Crystal  Space group  Theory  Static dielectric constant κ  observed
MgZr2O5  Cmcm  DFT (r2SCAN)  13.2  -
orthorhombic indium molybdate  -  hybrid DFT (HSE06)  6.4  -
La3YO6  R-3  PBE0  15.4  -
La3GaO6  Cmc21  r2SCAN+rVV10  16.6  -
ScSbS₃  P2₁/m  r2SCAN+rVV10  18.6  -
potassium perbromate  Pnma  hybrid DFT (HSE06)  7.2  -
PbTi2O6  Pbcn  hybrid DFT (HSE06)  40.9  -
CaLaMgTaO₆  Pc  r2SCANh  23.2  -
La₆WO₁₂  R-3  r2SCANh  25.8  -
SrCaCuO₃  Imm2  r2SCAN+U, with HSE06's ε∞  14.6  -
Cs2Ti5O11  C2/m  r2SCANh  16.0  -
Ca₂DyTaO₆  P2₁/c  r2SCANh  31.8  Ca(Dy0.5Ta0.5)O3 (alloy, perovskite, P21/c): static permittivity 30 (ceramic, microwave frequency)
BiNiO3  P-1  r2SCAN+U, with HSE06's ε∞  23.9  -
Cs2HgSiTe4  I-42m  r2SCANh  9.4  -
Sr₂HfO₄  P4₂/ncm  r2SCAN0  18.2  -
BaZnGeSe4  Ama2  DFT (r2SCAN)  9.2  -
CaInO(BO₃)  Pnma  DFT (r2SCAN)  9.5  -
MgCdSe2  P-4m2  r2SCAN+rVV10  8.0  -
AlGeO₃  P-31m  DFT (r2SCAN)  7.9  -
ordered Mg₀.₅Hg₀.₅S  I-42d  HSEsol  10.2  -
Na2Ge(OH)6  P-3  r2SCAN+rVV10  5.8  -
Cs₂HgGeTe₄  I-42m  r2SCAN+rVV10  10.1  -
Sc2Si2O7  P21/c  DFT (r2SCAN)  10.4  -
BaIn₂Te₄  Cccm  DFT (r2SCAN)  11.3  -